We ran r²SCAN on an In atom (neighbours O at 2.08, 2.14, 2.26 and 2.32 Å; H at 2.01 Å; nearest metal Ga at 2.96 Å; 2.01 Å from the defect) at an O vacancy holding one H (charge 0; as H on metal; the missing O was bonded to 1 In, 1 Ga and 1 Zn; nearest metals Ga at 1.8 Å, In at 2.1 Å, Zn at 2.5 Å, Ga at 2.9 Å and Zn at 3.1 Å) in amorphous In-Ga-Zn oxide (In:Ga:Zn = 1:2:1) (remark: a learned potential made the glass; it may ionize in a larger cell; this form is never the stable one in HSE06) and found that its l = 0 component of the spin population in the atom's PAW augmentation sphere is 0.067 electrons, its on-site p spin magnetisation within the PAW radius is 0.035 electrons and its spin-up minus spin-down d occupation in the atom's PAW sphere is 0.009 electrons. When the point defect V$_{\mathrm{Al}}$ in alpha-Al$_{2}$O$_{3}$ (charge 0, spin 3/2, about C3 symmetry, nucleus: Al with 6 O at 1.85 to 1.97 Å, 4.0 Å from the atom with the most spin, mean of 3 alike) is calculated with HSE06 (remark: the ground state is unsure; the isotropic part lacks core polarization), the smallest-magnitude principal component of A(²⁷Al) is 0.81 MHz, the principal ²⁷Al hyperfine coupling of second-largest magnitude is 0.91 MHz and the aluminum-27 A-tensor principal value with the largest magnitude is 2.84 MHz. When the Ge$_{\mathrm{Si}}$–P$_{\mathrm{Si}}$ pair in beta-Si$_{3}$N$_{4}$ (charge -1, atom: P with 3 N at 1.73 to 1.77 Å, part of the defect) is calculated with PBEsol ΔSCF on r2SCAN geometries (remark: such values missed their lab check, which had only other elements), the P 2p core-level shift with respect to P_Si in the +1 charge state is -3.22 eV. We ran rev-vdW-DF2 on the band of the Al-Cl stretch of Cl bonded to Al and Mo (mixed with the motion of the slab's own bonds; 3 modes per cell) at the reacting site after the step MoOCl4 → MoOCl3* + Cl* on clean Al(111) surface (cell area 1.1 nm²) (remark: the product may have lower forms) and found that its average length of the stretching bonds is 2.338 angstrom. We ran r2SCAN+rVV10 on the etch step (*Ge)2(*GeCl)SiCl → the surface without it + SiCl2(g) (SiCl2 leaving, with its neighbour's Cl) on chlorine-passivated Si$_{0.5}$Ge$_{0.5}$(100)-2×1 surface with a single Cl bonded to every dimer atom (at the Si that starts bonded to Cl at 2.04, Ge at 2.38, Ge at 2.39 and Ge at 2.46 Å, whose 2.39 Å bond breaks, whose 2.38 Å bond breaks, whose 2.46 Å bond breaks, 1.22 nm² cell) (remark: for the first to leave a perfect terrace; one random arrangement of the alloy) and found that its zero-point correction to the reaction energy (to the separated products) is -0.10 eV. We ran r2SCAN+rVV10 on the reaction OH* + aniline → NHPh* + H2O on amorphous WO$_{3}$ with an OH density of 4.1 nm⁻², as a model of native W oxide (1.46 nm² supercell) (remark: this method missed its lab check on barriers; from a constrained structure, not a true saddle; one patch of a glass that a learned potential made) and found that its ΔE‡ (from the adsorbed state) is 1.73 eV and its apparent activation energy relative to the separated reactants is 0.64 eV. When the Sn$_{\mathrm{Ga}}$–V$_{\mathrm{Ga}}$ pair in InGaZnO$_{4}$ in P2/m, #10 (Ga and Zn ordered in rows, charge -1, spin 1/2, about C1 symmetry, nucleus: Zn with 4 O at 1.91 to 1.98 Å, 2.3 Å from the atom with the most spin) is calculated with PBEsol on HSE06 geometries (remark: this charge is never the stable one), the zinc-67 nuclear quadrupole coupling constant (NQCC) is -10.5 MHz and the net spin within the atom's Voronoi cell is 0.043 electrons. When the gas-phase dissociative ionization e⁻ + BF3(NCMe) → BF2(NCMe)⁺ + F + 2 e⁻ (NCMe: acetonitrile) is calculated with r2SCAN-D4//ωB97X-D3(BJ) (remark: not checked against measurements), the E$_{th}$ (thermochemical, 0 K) is 12.22 eV. We ran RPBE//rev-vdW-DF2 on BCl3 adsorbed on Rh(211) (remark: the same calculation in rev-vdW-DF2 missed its lab check on binding energies) and found that its harmonic-oscillator adsorption free energy at 10 Pa, 200 °C is 0.58 eV, its harmonic-oscillator adsorption free energy at 10 Pa, 300 °C is 0.83 eV and its harmonic-oscillator adsorption free energy at 10 Pa, 400 °C is 1.07 eV. When the reaction O-H* + SiMe3(NMe2) → O-SiMe3* + HNMe2 (first ligand exchange) on hydroxylated wurtzite ZnO(10-10), with 3.0 terminal OH, 3.0 bridging OH and 3.0 H2O per nm² (1.34 nm² surface cell) is calculated with r2SCAN+rVV10, the length of the newly formed Si-O bond in the product is 1.67 angstrom. We ran PBEsol on r2SCAN geometries on an O vacancy (3.8 Å into the amorphous Al2O3 from the electrode's outer plane; nearest its centre are Al at 2.1 Å, O at 2.4 Å and O at 2.4 Å) in a stack of a-Al$_{2}$O$_{3}$ between two TiN(001) contacts (5.2 extra O/nm²) (remark: atoms' shifts narrowly missed their lab check; one small model of the interface; the stack has a lower, rebuilt form) and found that its defect-induced initial-state Al 2p core-level shift for one atom 3.0 Å from the defect center is -0.33 eV, its defect-induced chemical shift of the aluminum 2p binding energy (initial state, one atom, lower-valued of 2 environments at 3.1 Å from the defect centre) is -0.15 eV, its initial-state Al 2p BE shift due to the defect for the atom with the higher of 2 distinct values 3.1 Å from its center is 0.21 eV, its defect-induced initial-state Al 2p core-level shift for one atom 3.2 Å from the defect center is -0.15 eV and its defect-induced initial-state O 1s core-level shift for one atom 3.3 Å from the defect center is 0.16 eV. When monoclinic Hf$_{0.5}$Zr$_{0.5}$O$_{2}$, space group P21/c, with Si substituted on 6.25% of the cation sublattice (on a (111) polar-phase template at +2% epitaxial strain, in its own energetically favored orientation, one Hf$_{15}$Zr$_{15}$Si$_{2}$O$_{64}$ quasirandom configuration) is calculated with r²SCAN (remark: not checked against measurements), the shortest pseudocubic lattice parameter is 4.974 angstrom, the second-longest pseudocubic lattice parameter is 5.198 angstrom and the max(a$_{pc}$, b$_{pc}$, c$_{pc}$) is 5.269 angstrom. When HfO$_{2}$ in space group Pca2₁ (No. 29) ((011) growth plane, 0% biaxial strain) is calculated with r²SCAN (remark: not checked against measurements), the cell length a is 5.247 angstrom, the lattice parameter b is 5.030 angstrom and the lattice constant c is 5.059 angstrom. We ran HSE06 on interstitial H near the interface of SiO2 on Si(001) under 1.5% biaxial tension (host a-SiO$_{2}$, depth from interface 1: 5.5 Å, bonded neighbors: 1 O at q = +1, 1 Si at q = -1) (remark: one site in one model) and found that its net spin polarization N↑ − N↓ in charge state -1 is 0.00 Bohr magnetons, its closest-neighbor bond length of the H atom, to Si, charge state -1 is 1.486 angstrom and its net atomic charge on the H atom from IAO population analysis, charge state -1 is -0.22 e. We ran LAK + Boltzmann transport with a constant relaxation time on Sr$_{3}$Al$_{2}$Sn$_{2}$ in Immm, #71 (r2SCAN-relaxed structure, a < b < c) (remark: the same calculation in r2SCAN missed its lab check on Hall coefficients for a constant mean free path; a component's sign depends on the scattering that is assumed; so anisotropic that a polycrystal's value can lie far from the mean) and found that its ordinary R$_{H}$ at 295 K (H ∥ a, low-field limit, negative if electron-like) is 5.52 ×10⁻¹⁰ m³/C, its low-field Hall coefficient R$_{0}$ for H ∥ b at T = 295 K is 2.59 ×10⁻¹⁰ m³/C, its R$_{H}$ (ordinary, B → 0, B ∥ c, T = 295 K, negative if electron-like) is 6.08 ×10⁻¹⁰ m³/C and its ordinary Hall coefficient R$_{0}$ in the weak-field limit at 295 K, averaged over directions (negative for electron-like carriers) is 4.73 ×10⁻¹⁰ m³/C. We ran r2SCAN molecular dynamics on the Si knock-on in Si in Fd$\bar{3}$m, #227 (coordination 4 Si, 144-atom box, 0 K, recoil angle ≈3° to [111] and 3° to a PKA-to-neighbor bond vector, impact parameter b = 0.1 Å for Si 2.4 Å ahead) (remark: not checked against measurements; may be too low, as the damage wasn't relaxed; from the kinematics of one head-on collision with a free atom) and found that its minimum hydrogen ion kinetic energy to reach the recoil threshold for any stable defect is 93.4 eV, its minimum helium ion kinetic energy to reach the recoil threshold for any stable defect is 28.6 eV, its minimum boron ion kinetic energy to reach the recoil threshold for any stable defect is 15.6 eV, its minimum fluorine ion kinetic energy to reach the recoil threshold for any stable defect is 13.0 eV, its minimum argon ion kinetic energy to reach the recoil threshold for any stable defect is 12.9 eV and its minimum arsenic ion kinetic energy to reach the recoil threshold for any stable defect is 15.8 eV. When HfRuGe in P$\bar{6}$2m, #189 (r2SCAN-relaxed structure) is calculated with r2SCAN + spin-orbit coupling + Boltzmann transport with a constant mean free path (remark: the same calculation in r2SCAN missed its lab check; so anisotropic that a polycrystal's value can lie far from the mean), the apparent carrier conc. n$_{Hall}$ at 295 K (from magnitude of avg. R$_{H}$) is 0.716 ×10²² cm⁻³. When gaseous NiCl2(py) (name: dichloro(pyridine)nickel) is calculated with ωB97X-D3(BJ), the centre-to-ligand Ni–Cl distance is 2.147 angstrom, the distance between the nickel and nitrogen atoms is 2.021 angstrom, the bond angle ∠(Cl–Ni–Cl) is 152 deg and the θ(Cl–Ni–N) is 104 deg. When one HF molecule in a-SiO$_{2}$ with a low mass density (single-cell bottleneck in a ring containing 11 silicon and 11 oxygen atoms, center-to-nearest-atom distance 2.77 Å in the pristine glass, closest approach 1.93 Å between H and O) is calculated with r2SCAN on r2SCAN+rVV10 geometries (remark: not checked against measurements; the glass is a bond-switching model; one of the path's saddles is unconfirmed, so the barrier may be too low; a lower path may be missing), the permeation barrier (highest point on the lowest-barrier path through the glass, relative to the free gas) is -0.15 eV and the migration barrier from the lowest-energy site to the highest saddle point on the most favorable path through the glass is 0.26 eV. When an N dangling bond (backed by three Ga) near the interface of Al2SiO5 on GaN(0001) (1.2 Å into the GaN from interface 2, the N face, (000-1), of GaN against Al2SiO5) is calculated with HSE06 (remark: one site in one model), the net spin polarization N↑ − N↓ in charge state +1 is 2 Bohr magnetons, the closest-neighbor bond length of the N atom, to Ga, charge state +1 is 1.923 angstrom, the net atomic charge on the N atom from IAO population analysis, charge state +1 is -0.56 e and the largest atomic Hirshfeld spin population, on N, charge state +1 is 0.77 Bohr magnetons. We ran DD-RSH-CAM on Mg on Hf's site in HfZrO4 in P21 (an ordered alloy) and found that its (0/-2) charge transition level above the VBM is 2.13 eV and its (0/-2) charge transition level below the CBM is 4.61 eV. We ran ωB97M-V/SMD//B3LYP-D4 with 12 explicit outer waters on [Fe(NO$_{3}$)(OH)(H$_{2}$O)$_{4}$]⁺ dissolved in water (octahedral, sextet, ligand bound by 1 O; ligand, in any protonation state: nitrate) and found that its net intrinsic atomic orbital charge of the outer-sphere water molecules is 0.45 e. We ran ωB97M-V//ωB97X-D3(BJ) on the gas-phase dissociative electron attachment e⁻ + ZrCl3(OiPr) → ZrCl3 + OiPr⁻ (remark: not checked against measurements) and found that its E$_{th}$ (thermochemical, 0 K) is 3.34 eV. When Ni at the Σ3 (111)[1-10] symmetric tilt grain boundary in bcc W (interstitial, 1.44 solute atoms per nm²) is calculated with PBEsol + spin-orbit coupling + Landauer transport (remark: the same calculation in r2SCAN missed its lab check on pure metals' clean boundaries; may not be converged), the impurity-induced excess boundary resistance (resistance × area) is -0.18 fΩ m², the specific resistance is 1.26 fΩ m², the electron reflection coefficient R (mean) is 50.0 % and the Landauer–Büttiker conductance per unit area is 0.3957 ×10¹⁵ S/m². When an H atom (neighbours In at 1.79 Å (which has 4 O), In at 2.02 Å (5 O); nearest O at 2.83 and 2.90 Å) at an O vacancy holding one H (charge -1; as H on metal; the missing O was bonded to 2 In and 1 Ga; nearest metals In at 1.8 Å, In at 2.2 Å, Ga at 2.9 Å, Ga at 3.2 Å and Ga at 3.2 Å) in amorphous In-Ga oxide (In:Ga = 2:1) is calculated with LAK on r2SCAN geometries (remark: such values missed their lab check, which had only other elements; a learned potential made the glass; it may ionize in a larger cell; metals trap two of the electrons, and in HSE06 such forms are almost never as stable as charge +1), the C_Q(²H) is 0.059 MHz and the η$_{Q}$ is 0.32. We ran HSE06 on the point defect Hg$_{\mathrm{Si}}$ in 4H-SiC (Si(h) site, total magnetization 2 μ_B (q = 0) and 1 μ_B (q = -1)) and found that its (0/-1) charge transition level above the VBM is 1.05 eV and its (0/-1) charge transition level below the CBM is 2.09 eV. We ran harmonic transition-state theory on RPBE//rev-vdW-DF2 on the reaction MoF6* + SiI3* → MoF5* + SiFI3* on Si-terminated tetragonal MoSi2(112) (remark: an adsorbate has partly split; only an estimate, as no saddle converged; further bonds break past the saddle) and found that its log10 of the backward rate constant in site⁻¹ s⁻¹ at 300 °C and unit coverages is -3.0. When the gas-phase dissociative ionization e⁻ + BMe2(OEt) → BMe2⁺ + OEt + 2 e⁻ is calculated with PBE0-D3(BJ)//ωB97X-D3(BJ) (remark: not checked against measurements; a structure keeps a stray imaginary mode), the E$_{th}$ (thermochemical, 0 K) is 11.64 eV. We ran r²SCAN on GaAs in F-43m and found that its cell length a is 5.670 angstrom. Experimentally, GaAs (F-43m) has a = 5.654 Å (zinc blende, 300 K). When a free-standing 0.77 nm thick (100) film of NiSi in Pnma (12 atomic layers, both faces Si-terminated and cut 0.87 Å above the next Ni layer, with 5.4 Cl atoms/nm² adsorbed in an ordered layer on the top face, 300 K, current along [001]) is calculated with PBEsol on rescaled r2SCAN geometries (remark: not checked against measurements), the ballistic conductance per unit width at E − E$_{F}$ = -0.2 eV is 3.65 G₀/nm, the ballistic conductance per unit width at E − E$_{F}$ = -0.1 eV is 3.43 G₀/nm, the ballistic conductance per unit width at E − E$_{F}$ = +0.1 eV is 3.74 G₀/nm and the ballistic conductance per unit width at E − E$_{F}$ = +0.2 eV is 3.54 G₀/nm. When a C atom (bonded to O and Co; C-O 1.14 Å, C-Co 1.80 Å; one of 2 alike) of intact adsorbed Co(CO)3(NO) on pristine CoSi$_{2}$(111) terminated by a complete Si–Co–Si triple layer (adsorbed at a surface density of 0.91 × 10¹⁴ per cm²) is calculated with RPBE ΔSCF on r2SCAN+rVV10 geometries (remark: not checked against measurements; at best metastable, as a reacted form is lower), the binding-energy shift ΔE$_{b}$ of the C 1s photoemission peak after adding the work function of the surface without adsorbates, taking C attached to O and Co in gas-phase Co(CO)$_{3}$(NO) as zero is -2.37 eV. We ran rev-vdW-DF2 on r2SCAN+rVV10 geometries on one Cl2 molecule in hydrogenated amorphous carbon (a-C:H, 36 at.% H, C$_{96}$H$_{54}$ cell) (most stable site in a single supercell, center 1.14 Å from the nearest unperturbed host atom, shortest guest–host distance d(Cl–H) = 2.44 Å) (remark: not checked against measurements; the glass is a bond-switching model; for the intact gas, which may also react with the glass) and found that its solution energy E$_{sol}$ (gas-phase reference, negative = bound) is 1.62 eV.